Calculated properties

| Formula | Case | Method | Remark | Isotropic ⁶⁷Zn hyperfine coupling constant [MHz] | Smallest-magnitude principal component of the zinc-67 hyperfine interaction [MHz] | Principal ⁶⁷Zn HFCC (middle in magnitude) [MHz] | Largest-magnitude principal component of the zinc-67 hyperfine interaction [MHz] |
|---|---|---|---|---|---|---|---|
| amorphous Ga-Zn mixed oxide with a molar Ga-to-Zn ratio of 1:5 | Zn atom (neighbours O at 1.90 and 1.92 Å; H at 1.65 Å; nearest metal Ga at 2.57 Å; 1.56 Å from the defect) at an O vacancy holding one H (charge 0; as H on metal; the missing O was bonded to 1 Ga and 2 Zn; nearest metals Zn at 1.6 Å, Ga at 1.9 Å, Zn at 1.9 Å, Zn at 3.1 Å and Zn at 3.5 Å) | DFT (r2SCAN) | not checked against measurements; a learned potential made the glass; it may ionize in a larger cell; the isotropic part lacks core polarization; this form is never the stable one in HSE06 | 9.1 | 2.7 | -4.4 | 29.1 |
| amorphous Ga-Zn mixed oxide with a molar Ga-to-Zn ratio of 1:1 | Zn atom (neighbours O at 1.94, 1.94, 1.96 and 2.06 Å; nearest metal Ga at 2.91 Å; 4.58 Å from the defect) at an O vacancy holding one H (charge 0; as H on metal; the missing O was bonded to 1 Ga and 3 Zn; nearest metals Zn at 1.9 Å, Zn at 2.1 Å, Ga at 2.1 Å, Zn at 3.0 Å and Ga at 3.3 Å) | DFT (r2SCAN) | not checked against measurements; a learned potential made the glass; the structure isn't a minimum in HSE06; it may ionize in a larger cell; the isotropic part lacks core polarization; this form is never the stable one in HSE06 | 37.2 | 36.7 | 37.3 | 37.7 |
| amorphous InGaZnO4 of low density (5.53 g/cm³) | Zn atom (neighbours O at 1.93, 2.02, 2.02 and 2.27 Å; H at 1.88 Å; nearest metal Zn at 2.96 Å; 1.88 Å from the defect) at an O vacancy with one H 2.3 Å away (charge 0; as H on metal; the missing O was bonded to 1 Ga and 2 Zn; the metals nearest to the vacant site are Ga at 1.6 Å, Zn at 2.0 Å, Zn at 2.7 Å, Ga at 3.0 Å and Ga at 3.7 Å) | DFT (r2SCAN) | not checked against measurements; a learned potential made the glass; the structure isn't a minimum in HSE06; it may ionize in a larger cell; the isotropic part lacks core polarization; this form is never the stable one in HSE06 | 15.8 | 11.2 | 14.4 | 21.7 |
| amorphous phase of In-Ga-Zn-O with 1:3:2 cation stoichiometry | Zn atom (neighbours O at 1.90, 1.95 and 2.09 Å; nearest metal Zn at 2.82 Å; 1.38 Å from the defect) at an O vacancy with one H 3.6 Å away (charge 0; as H on metal; the missing O was bonded to 1 Ga and 3 Zn; the metals nearest to the vacant site are Zn at 1.4 Å, Ga at 1.8 Å, Ga at 3.2 Å, Zn at 3.4 Å and Ga at 3.6 Å) | HSE06 on r2SCAN geometries | not checked against measurements; a learned potential made the glass; the isotropic part lacks core polarization; this form is never the stable one in HSE06 | 149 | 141 | 143 | 163 |